First-principles data

| Compound | Symmetry | Case | Functional | Remark | Substitutional energy [eV] |
|---|---|---|---|---|---|
| PdSe$_6$Br$_2$ | P$\bar{1}$, triclinic | Cl-for-Br substitution, 1 in 6 | r²SCAN+D3(BJ) | - | -0.13 |
| LaNb2Al4 | I4/mmm | V substituting for Nb, 1 in 8 | r²SCAN+SOC | - | 0.47 |
| HfSiO$_4$ | I4$_1$/amd, tetragonal | Cd-for-Hf substitution, 1 in 6 | PET-OMat-S (machine-learned potential) | - | 11.85 |
| NbKO$_3$ | Pm, monoclinic | Rh-for-Nb substitution, 1 in 6 | DFT-LDA | doubtful: it includes the strain energy of another functional's geometry | 8.00 |
| AsS | C2/m, monoclinic | Br-for-S substitution, 1 in 24 | optPBE-vdW | - | 0.73 |
| GeBi2Te4 | R-3m | Sc substituting for Ge, 1 in 4 | PET-OMat-S (machine-learned potential) | doubtful: it includes the strain energy of another functional's geometry | -2.44 |
| Ta$_4$ZrC$_5$ | I4/mmm, tetragonal | W-for-Ta substitution (site 2 of 2), 1 in 20 | GGA-PBEsol | - | 1.72 |
| Mg12PtIn3 | P4/mmm | Sn substituting for In (site 2 of 2), 1 in 6 | HSE | doubtful: it includes the strain energy of another functional's geometry | -0.17 |